First-principles data

When Mg on Si's site next to vanadium (V, which isn't a vacancy) on Si's site in 4H-SiC [P63mc] (in its lowest form at each charge) is calculated with r2SCAN (remark: not checked against measurements), the lowest principal value of the elastic dipole (positive if it expands the crystal) (charge -1, Fermi level at the valence band top) is 12.7 eV, the middle principal value of the elastic dipole (positive if it expands the crystal) (charge -1, Fermi level at the valence band top) is 13.9 eV and the highest principal value of the elastic dipole (positive if it expands the crystal) (charge -1, Fermi level at the valence band top) is 14.6 eV.